trigonal BaScRhO6 (space group P-31c), -1% biaxial strain parallel to (0001)
functional: r²SCAN
largest single-site spin moment (m_max): 1.034 μB
E_strain: 1.826 meV per atom
⟨σ∥⟩ (tension positive): -1.689 GPa

cubic LiHfCoGe (space group F-43m)
functional: r²SCAN
calculated Eg: 1.40 eV

monoclinic CdZn3S3Se (space group Cm), using the MgZn3S3Se cell parameters
functional: r²SCAN
θD from the mean sound velocity: 288.0 K

tetragonal Ca3Y (space group P4/mmm)
functional: r²SCAN
enthalpy of formation: 0.09 eV per atom